DFT results

| compound | symmetry | functional | result |
|---|---|---|---|
| Rh2PtCu | R3m | r2SCAN meta-GGA | absorption of a small sphere in water (400 to 700 nm) 9.6 μm²/μm³; absorption of a small sphere in water (700 to 1350 nm) 1.8 μm²/μm³ |
| monoclinic Ga₃InPd | P2₁/m | r2SCAN meta-GGA | states at the Fermi level per eV per atom of its element (Pd 4d) 0.15; states at the Fermi level per eV per atom of its element (In 5s) 0.098; states at the Fermi level per eV per atom of its element (In 5p) 0.23; states at the Fermi level per eV per atom of its element (Ga 4s) 0.095; states at the Fermi level per eV per atom of its element (Ga 4p) 0.19 |
| hexagonal IrMgSc | P6̄2m | r2SCAN meta-GGA | plasma frequency 3.43 eV; rms Fermi velocity 4.38 ×10⁵ m/s; resistivity times mean free path 19.3 ×10⁻¹⁶ Ω m²; lowest plasma frequency 3.35 eV; highest plasma frequency 3.58 eV; resistivity times mean free path along best axis 18.6 ×10⁻¹⁶ Ω m² |
| Cu2NiSi | I-4m2 | r2SCAN meta-GGA | states at the Fermi level per eV per atom of its element (Cu 3d) 0.13; states at the Fermi level per eV per atom of its element (Ni 3d) 0.53; states at the Fermi level per eV per atom of its element (Si 3p) 0.43 |